{"compound": "second activated complex formed as water breaks the Si–O bond of Si(OH)₃-OSi(OH)₂F (a cluster mimicking SiO₂) in an aqueous medium", "system": "3 further explicit waters, in pure water, associative path; at this point: H transfer", "method": "B3LYP-D4/C-PCM", "Si–O distance to the leaving group [Å]": 1.735, "absolute value of the imaginary frequency [cm^-1]": 424}
{"compound": "amorphous oxide with a metal composition of In:Ga:Zn = 2:3:1", "system": "In atom (neighbours O at 2.13, 2.14, 2.16, 2.19, 2.19 and 2.62 Å; nearest metal Ga at 3.04 Å; 1.94 Å from the defect) at an O vacancy (charge +2; the missing O was bonded to 1 In and 2 Ga; nearest metals In at 1.9 Å, Ga at 2.5 Å, Ga at 2.6 Å, Ga at 3.0 Å and Ga at 3.3 Å)", "method": "r2SCAN meta-GGA", "remark": "such values missed their lab check, which had only other elements; a learned potential made the glass", "¹¹⁵In NQCC (C_Q) [MHz]": 312, "quadrupolar asymmetry parameter ηQ": 0.25}
{"compound": "Br on Mo₃Si(110), Si-terminated and precovered with 17.7 Si adatoms/nm²", "system": "1.35 nm² surface supercell", "method": "RPBE//rev-vdW-DF2", "remark": "the same calculation in rev-vdW-DF2 missed its lab check on clean surfaces; the search may have missed a lower arrangement of the layer", "Ead (negative = bound) [eV]": -2.71, "adsorption energy difference from the bare surface (positive if weaker) [eV]": -0.27}
{"compound": "Ti₅Si₃", "space_group": "P6₃/mcm", "system": "S hopping between interstitial positions, highest saddle point on the [001] migration path, S adjacent to 3 Ti", "method": "r2SCAN meta-GGA", "remark": "rough, from a coarse k-mesh", "defect relaxation volume [Å^3]": 16.2}
{"compound": "amorphous oxide with a metal composition of In:Ga:Zn = 4:1:1", "system": "O atom (neighbours In at 2.11 Å (which has 4 O), In at 2.11 Å (5 O), In at 2.24 Å (5 O); 2.19 Å from the defect) at an O vacancy with one H 3.5 Å away (charge 0; as H on metal; the missing O was bonded to 2 In, 1 Ga and 1 Zn; the metals nearest to the vacant site are Zn at 1.9 Å, In at 1.9 Å, Zn at 2.7 Å, In at 2.7 Å and In at 3.5 Å)", "method": "HSE06 on r2SCAN geometries", "remark": "a learned potential made the glass; it may ionize in a larger cell; this form is never the stable one in HSE06", "Ns↑ − Ns↓ in the atom's PAW sphere [electrons]": 0.007, "p contribution to the atom's net spin in its projector augmented-wave (PAW) sphere [electrons]": 0.097}
{"compound": "decomposition of adsorbed SiH₃N(C(CH₃)(NCH(CH₃)₂))(CH(CH₃)₂) to adsorbed SiH₂N(C(CH₃)(NCH(CH₃)₂))(CH(CH₃)₂) and an adsorbed hydrogen atom on the Co/Si-terminated (110) surface of CoSi₂", "method": "rev-vdW-DF2", "remark": "not checked against measurements; a lower, chelated state may have been missed", "energy of reaction with all species adsorbed separately [eV]": -1.43}
{"compound": "rhombohedral Bi₂Se₃", "space_group": "R3̄m", "system": "interstitial As", "method": "r2SCAN+rVV10", "QTAIM charge of the As atom with the defect in the +3 charge state [e]": 0.68, "QTAIM charge of the As atom with the defect in the -1 charge state [e]": -0.13}
{"compound": "4H-SiC", "space_group": "P6₃mc", "system": "interstitial H paired with interstitial O, M_tot = 1 μ_B at q = 0, M_tot = 0 μ_B at q = -1, metastable state at q = -1", "method": "HSE06 + one-dimensional multiphonon theory", "remark": "one charge is never the lowest (negative U); one charge would lose its carrier to a band; such values missed their lab check badly, and real capture can be far faster", "electron capture cross-section σn at 300 K via direct multiphonon emission, defect charge q = 0 before capture [cm²]": 5.8e-17, "electron capture cross-section σn at 150 K via direct multiphonon emission, defect charge q = 0 before capture [cm²]": 1.3e-18, "electron capture cross-section σn at 450 K via direct multiphonon emission, defect charge q = 0 before capture [cm²]": 2.5e-16, "electron trapping coefficient at 300 K via direct multiphonon emission, trap charge state 0 prior to capture [cm³/s]": 1.1e-09, "activation energy of the electron capture cross-section near 300 K, charge state 0 [eV]": 0.11}
{"compound": "prereaction complex for gas-phase formation of RuO(OH)₂F₂ and HF from RuO(OH)F₃ and H₂O by protonolysis", "system": "singlet state", "method": "PW6B95-D3(BJ)//ωB97X-D3(BJ) (ωB97X-V for some structures)", "remark": "not checked against measurements", "ΔH(298 K) relative to separated reactants [kJ mol⁻¹]": -37.3}
{"compound": "W(110), with half a layer of O in threefold hollows (2×1)", "system": "band of the symmetric Si-C stretch of CH3 bonded to Si (one mode per cell) at the reacting site after the step SiMe3(NMe2) → SiMe3* + NMe2*, 1.1 nm² cell", "method": "rev-vdW-DF2", "remark": "such values missed their lab check in r2SCAN+rVV10; the product may have lower forms", "harmonic vibrational wavenumber ν̃ [cm^-1]": 606}
{"compound": "Ti on Si's site near the interface of nitrided SiO2 on the polar faces of 4H-SiC", "system": "3.1 Å into the 4H-SiC from interface 1, the Si face, (0001), of 4H-SiC against nitrided SiO2", "method": "r2SCAN meta-GGA", "remark": "one site in one model", "defect level (0/-1) above EV of 4H-SiC [eV]": 2.52}
{"compound": "AlN", "system": "Ca atom occupying an Al lattice site paired with a Zn atom occupying an Al lattice site, charge 0, spin 1, about C1 symmetry, nucleus: Al with 4 N at 1.86 to 1.88 Å, 5.32 Å from the atom with the most spin", "method": "HSE06 hybrid DFT", "remark": "the isotropic part lacks core polarization", "isotropic component of the aluminum-27 hyperfine interaction [MHz]": -12.4, "²⁷Al dipolar hyperfine coupling b (A∥ = a_iso + 2b) [MHz]": 0.38}
{"compound": "interstitial Fe atom in fluorinated silicate glass (SiOF) containing 7% F", "system": "defect charge +3, EF at mid-gap, mean over cells (lowest-energy site in each)", "method": "r2SCAN meta-GGA", "remark": "not checked against measurements; the glass is a bond-switching model", "solution energy referenced to bulk Fe [eV]": 8.40, "solution energy with a gas-phase Fe atom as reference [eV]": 3.78}
{"compound": "amorphous InZnO_x (In/Zn = 1/3)", "system": "O atom (bonded to 4 Zn; 2.79 Å from the defect) at interstitial H (charge -1; as H on metal; nearest metals Zn at 1.6 Å, Zn at 1.7 Å, Zn at 2.0 Å, Zn at 2.6 Å and Zn at 3.4 Å)", "method": "r2SCAN meta-GGA", "remark": "not checked against measurements; a learned potential made the glass; usually not the lowest form at this charge; without the cell's charged background, about 0.2 eV higher per unit of positive charge; with the core hole its sign may differ", "O 1s binding energy shift without final-state effects, relative to the O average in the defect-free film [eV]": 0.25, "ΔEB(O 1s, initial state) with respect to the same site in the defect-free cell [eV]": 0.22}
{"compound": "CH₃CHNCH₃(ads) → CH₃CNCH₃(ads) + H(ads) on Al-terminated NiAl(100)", "method": "harmonic transition-state theory on rev-vdW-DF2", "remark": "this method missed its lab check on barriers", "log10 of the forward rate constant in s⁻¹ at 200 °C": 9.2, "log10 of the forward rate constant in s⁻¹ at 300 °C": 9.9, "log10 of the forward rate constant in s⁻¹ at 400 °C": 10.5, "log10(k_rev/s⁻¹) at 300 °C, per site at unit coverages": 7.2, "log10 of the reactive sticking probability at 300 °C": 0.0}
{"compound": "hydroxylated α-Al₂O₃(0001) surface (15.3 bridging OH nm⁻²)", "system": "reaction O-H* + FeCp2 → O-Fe(C5H5)* + CpH (first ligand exchange), surface cell area 1.37 nm²", "method": "RPBE//r2SCAN+rVV10", "remark": "not checked against measurements", "adsorption energy before reaction (negative if bound) [eV]": 0.21, "energy of the separated products relative to the separated reactants [eV]": 2.33, "E_rxn at the most stable site found (separated products vs. separated reactants) [eV]": 1.97, "ΔE_rxn from the separated reactants to the adsorbed products, prior to desorption [eV]": 2.61, "energy cost of desorbing the gaseous product from the surface [eV]": -0.27}
{"compound": "single Ni adatom at a close-packed step of fcc Co(100)", "method": "RPBE", "energy at the lower step edge relative to the terrace [eV]": -0.367}
{"compound": "β-Si₃N₄", "system": "Tc atom occupying a Si lattice site, M_tot = 2 μ_B at q = -5, M_tot = 1 μ_B at q = -6", "method": "r2SCAN meta-GGA", "remark": "an unsure charge correction; such values missed their lab check", "PL FWHM (0 K, hole capture, initial charge -6) [eV]": 0.52}
{"compound": "protonolysis reaction SiH(CH₃)(OCH₃)₂(g) + CH₃OH(g) → SiH(OCH₃)₃(g) + CH₄(g)", "method": "ωB97X-D3(BJ)", "entropy of the singlet transition state relative to the separated reactants at 298 K and 1 bar [J/(mol K)]": -180.0, "zero-point energy correction to the activation enthalpy from separated reactants (singlet pathway) [kJ mol⁻¹]": -3.1}
{"compound": "amorphous In-Ga-Zn oxide (In:Ga:Zn = 1:3:6)", "system": "Ga atom (neighbours O at 1.87, 1.87, 1.94, 2.01 and 2.01 Å; nearest metal Zn at 2.87 Å), defect-free, quenched sample 7", "method": "r2SCAN meta-GGA", "remark": "not checked against measurements; a learned potential made the glass", "Ga 1s binding energy shift without final-state effects, relative to the Ga average in the defect-free film [eV]": -0.20}
{"compound": "amorphous Al2O3 on amorphous InGa3Zn2O8", "system": "In atom (bonded to 5 O at 2.00 to 2.23 Å; 2.8 Å from the defect's centre; 1.6 Å into the amorphous InGa3Zn2O8 from the interface) at an O vacancy with added 2 H (charge +4; 0.4 Å into the amorphous Al2O3 from the interface) in a stack", "method": "PBEsol ΔSCF on HSE06 geometries", "remark": "atoms' shifts narrowly missed their lab check; one small model of the interface; includes a wider rearrangement of the stack; an unsure alignment; the passivant doesn't stay bonded at the defect", "indium 3d binding energy minus its average over the interior of the amorphous InGa₃Zn₂O₈ lacking the defect [eV]": 0.97, "initial-state (IS) core-level shift ΔEIS of In 3d, with the mean binding energy inside the defect-free amorphous InGa₃Zn₂O₈ taken as zero [eV]": 0.96, "In 3d CLS, screening part (ref. mean line inside defect-free a-InGa₃Zn₂O₈) [eV]": 0.01}
{"compound": "cubic CaF₂", "system": "Y atom occupying a Ca lattice site paired with a vacancy on the F sublattice, minimum-energy configuration at every charge state", "method": "DD-r2SCAN", "remark": "not checked against measurements", "(0/−1) CTL above the VBM [eV]": 11.63, "shift per unit pressure of the (0/-1) defect level measured from the valence band edge, ET − EV [meV/GPa]": 38, "d[EC − ε(0/-1)]/dP [meV/GPa]": 33}
{"compound": "MgO", "space_group": "Fm-3m", "system": "Li on Mg's site next to N on O's site, charge +1, spin 1/2, about C1 symmetry, nucleus: O with 5 Mg at 2.02 to 2.07 Å and 1 Li at 2.22 Å, 2.74 Å from the atom with the most spin", "method": "HSE06 hybrid DFT", "remark": "this charge is never the stable one", "isotropic ¹⁷O hyperfine constant A_iso [MHz]": -2.39, "anisotropic ¹⁷O hyperfine coupling constant b (A∥ = a + 2b) [MHz]": -3.26, "quadrupolar coupling constant χ of oxygen-17 [MHz]": 1.09, "electric field gradient asymmetry parameter": 0.53, "local spin population from Voronoi analysis [electrons]": 0.017, "l = 1 component of the spin population in the atom's PAW sphere [electrons]": 0.015}
{"compound": "a-ZrSiO₄", "system": "one H2 molecule", "method": "r2SCAN on r2SCAN+rVV10 geometries", "remark": "not checked against measurements; a learned potential made the glass", "solution energy E_sol at the lowest-energy site (gas-phase reference, negative = bound, median over 5 simulation cells) [eV]": 0.02}